Computed values

ScInS2 in P63/mmc, (11-20) surface, 3.7 Å film by r²SCAN → IP 5.75 eV